- orthorhombic CoMnNiPd(110) surface (space group Pmm2), 6.3 Å film: DFT-PBEsol DOS within ~0.2 eV of EF 0.956 states/eV per atom, electron spin polarization in an energy window around EF -61.62 %, max. atomic spin moment ms 3.732 μ_B
- FeNiB2 (space group P21/m), (010) surface, 6.0 Å film: DFT-PBE (remark: doubtful) DOS within ~0.2 eV of EF 0.548 states/eV per atom
- L11 CuNi(10-10) surface (space group R-3m), 5.7 Å film: optB88-vdW DOS within ~0.2 eV of EF 1.325 states/eV per atom
- tetragonal MoNTi(110) surface (space group I41md), 5.9 Å film: optB88-vdW DOS within ~0.2 eV of EF 0.986 states/eV per atom
- rhombohedral C2HfTa (space group R-3m): DFT-PBEsol DOS within ~0.2 eV of EF 0.279 states/eV per atom, average Fermi velocity 7.463 10⁵ m/s
- monoclinic Ag2CuSn(010) surface (space group P21/m), 9.1 Å film: DFT-PBEsol DOS within ~0.2 eV of EF 0.260 states/eV per atom
- FeB-type HfSi(100) surface, 10.3 Å film: DFT-r2SCAN DOS within ~0.2 eV of EF 0.435 states/eV per atom
- AlSc3, film with its surfaces parallel to the (111) planes, about 10 Å thick, with Zr for the outermost Sc: DFT-PBE DOS within ~0.2 eV of EF 1.289 states/eV per atom